| Compound | Symmetry | Functional | Result |
|---|---|---|---|
| ordered RhSb₀.₅As₀.₅ | Pmn2₁, #31 | DFT (r2SCAN) | abs. cross section per particle volume (small sphere in water, 400–700 nm) 13 μm²/μm³; abs. cross section per particle volume (small sphere in water, 700–1350 nm) 4.8 μm²/μm³ |
| LaMg2Cu2 | I4/mmm | DFT (r2SCAN) | volume 21.1 Å3/atom |
| LaPd4Se2 | P42/mnm | DFT (r2SCAN) | average net Bader charge per La atom 1.69 e; average net Bader charge per Pd atom -0.13 e; average net Bader charge per Se atom -0.59 e |
| Mn₂InCr₃Se₈ | R3̄m, #166 | DFT (r2SCAN) | saturation magnetisation μ_0M_s 0.70 T |
| Ca₂AlSn₂ | C2/m, #12 | DFT (r2SCAN) | ⟨V_Bader⟩(Ca) 15.9 Å³; ⟨V_Bader⟩(Al) 18.5 Å³; ⟨V_Bader⟩(Sn) 43.1 Å³ |
| YFeNi | Imma | DFT (r2SCAN) | abs. cross section per particle volume (small sphere in water, 400–700 nm) 15 μm²/μm³; abs. cross section per particle volume (small sphere in water, 700–1350 nm) 4.4 μm²/μm³ |
| BiIn2CrS6 | P21/m | r2SCAN+rVV10 | DOS at EF with SOC 0.09 per eV per atom |
| CaIn₅ | Cmmm, #65 | DFT (r2SCAN) | principal component of the electric field gradient at the calcium site 0.23 ×10²¹ V/m²; (Vxx − Vyy)/Vzz at the Ca site 0.96; magnitude of CQ(Ca) 0.224 MHz; position of the highest-frequency peak in the calcium NQR spectrum 0.043 MHz |
| Ba₂ZrVO₆ | I4/mmm, #139 | r2SCAN+U | volume 13.5 Å3/atom |
| InNbB₂O₆ | Pmn2₁, #31 | DFT (r2SCAN) | energy above the convex hull 55 meV atom⁻¹; E_coh per atom 6.25 eV atom⁻¹; crystallographic density Dx 3.83 g cm⁻³ |
| Li₄Gd₃Si₄ | Immm, #71 | DFT (r2SCAN) | shortest Si–Si distance 2.37 angstrom; shortest Li–Li distance 2.55 angstrom; nearest-neighbour Li–Si distance 2.58 angstrom; nearest-neighbour Gd–Si distance 3.04 angstrom; nearest-neighbour Li–Gd distance 3.04 angstrom |
| TlCu2S2 | I4/mmm | DFT (r2SCAN) | ⟨V_Bader⟩(Tl) 27.4 Å³; ⟨V_Bader⟩(Cu) 11.8 Å³; ⟨V_Bader⟩(S) 22.6 Å³ |